DFT results

Task: estimate the PBEsol+SOC result for chromium manganese aluminum boride (CrMn2AlB4) (space group Pmmm).
Answer: DOS near EF (about ±0.2 eV) 0.671 states/eV per atom

Task: estimate the OFR2 result for CaPtGa6 (space group P4/mmm).
Answer: DOS near EF (about ±0.2 eV) 0.280 states/eV per atom

Task: estimate the DFT (LDA) result for LaAuGe (space group P63mc) (remark: doubtful: the average over energy may be far from the value at the Fermi level itself, and can even change the other way).
Answer: DOS near EF (about ±0.2 eV) 0.391 states/eV per atom

Task: estimate the r2SCAN+D3(BJ) result for Y2AuCu (space group Pmc21) (on the lattice of La2AuCu).
Answer: DOS near EF (about ±0.2 eV) 0.848 states/eV per atom

Task: estimate the DFT (LDA) result for Ag2HgSiSe3Te (space group Cm).
Answer: DOS near EF (about ±0.2 eV) 0.067 states/eV per atom

Task: estimate the HSEsol result for Sc4RuIr intermetallic (space group I422) (at 4 gigapascals).
Answer: DOS near EF (about ±0.2 eV) 0.654 states/eV per atom, G_Hill 34.20 GPa, isotropic Young's modulus in the Voigt–Reuss–Hill (VRH) scheme 94.21 GPa, elastic constant C11 196.6 GPa, elastic constant C12 121.3 GPa and elastic constant C13 65.72 GPa

Q: What does rev-vdW-DF2 give for frohbergite (FeTe2)?
A: The DOS near EF (about ±0.2 eV) is 0.132 states/eV per atom.

Q: What does hybrid DFT (HSE06) give for plutonium ruthenium carbide (PuRu3C) (space group Pm-3m)?
A: The DOS near EF (about ±0.2 eV) is 0.261 states/eV per atom, the spin polarization around the Fermi energy is -1.07 % and the maximum spin magnetic moment on a single atom is 4.185 μB.